## ordered Mg0.25Cd0.5Zn0.25O (space group Pm)
TPSS results
remark: doubtful: it includes the strain energy of another functional's geometry
formation energy: -1.52 eV per atom

## SnIn4Te7 (space group P-3m1)
LDA results
remark: doubtful: it includes the strain energy of another functional's geometry
formation energy: -0.24 eV per atom

## HfNiRhIn (space group F-43m)
PBEsol results
formation energy: -0.57 eV per atom

## KGaH (space group R-3m)
MACE-MPA-0 (machine-learned potential) results
formation energy: -0.22 eV per atom